monoclinic HfO₂, vanadium on the hafnium site, charge +2, spin 1/2, about C1 symmetry, nucleus: Hf with 7 O at 2.02 to 2.21 Å, 2.19 Å from the atom with the most spin
functional: HSE06
remark: hardly checked against measurements for such a metal; a lower, rearranged state exists; the isotropic part lacks core polarization
isotropic hyperfine coupling constant of ¹⁷⁷Hf: -16.0 MHz
axial part (A∥ − A_iso)/2 of the ¹⁷⁷Hf hyperfine tensor: -0.66 MHz

HfSiO₄ (I4₁/amd, #141), complex of boron on the silicon site and an oxygen vacancy, charge +2, spin 1/2, about Cs symmetry, nucleus: Hf with 8 O at 2.10 to 2.26 Å, 4.15 Å from the atom with the most spin, mean of 2 alike
functional: DD-PBE0 on HSE06 geometries
remark: the isotropic part lacks core polarization
isotropic hyperfine coupling constant of ¹⁷⁷Hf: -1.70 MHz
axial part (A∥ − A_iso)/2 of the ¹⁷⁷Hf hyperfine tensor: -0.07 MHz

ordered Hf₀.₅Zr₀.₅O₂ (Pc, #7), complex of gallium on the hafnium site and tantalum on the hafnium site, polar orthorhombic phase, Hf and Zr in alternate (001) planes, charge +1, spin 1/2, about C1 symmetry, nucleus: Hf with 7 O at 2.03 to 2.37 Å, 2.37 Å from the atom with the most spin
functional: r2SCAN on HSE06 geometries
remark: a lower, rearranged state exists; the isotropic part lacks core polarization
isotropic hyperfine coupling constant of ¹⁷⁷Hf: -12.0 MHz
axial part (A∥ − A_iso)/2 of the ¹⁷⁷Hf hyperfine tensor: 0.35 MHz

wurtzite AlN (P63mc), Hf on Al's site next to Zn on Al's site, charge +1, spin 1/2, about Cs symmetry, nucleus: Hf with 5 N at 2.02 to 2.94 Å, part of the defect, 4.98 Å from the atom with the most spin
functional: r2SCAN on HSE06 geometries
remark: the isotropic part lacks core polarization
isotropic hyperfine coupling constant of ¹⁷⁷Hf: 11.3 MHz
axial part (A∥ − A_iso)/2 of the ¹⁷⁷Hf hyperfine tensor: 1.01 MHz

monoclinic Ga₂O₃, complex of hafnium on the gallium site and lithium on the gallium site, charge 0, spin 1/2, on the Ga site with 6 O at a mean 2.00 Å and the Ga site with 6 O at a mean 2.00 Å, about C1 symmetry, nucleus: Hf with 6 O at 1.93 to 2.23 Å, part of the defect, 4.73 Å from the atom with the most spin
functional: PBEsol on HSE06 geometries
remark: the isotropic part lacks core polarization
isotropic hyperfine coupling constant of ¹⁷⁷Hf: -0.26 MHz
axial part (A∥ − A_iso)/2 of the ¹⁷⁷Hf hyperfine tensor: 0.11 MHz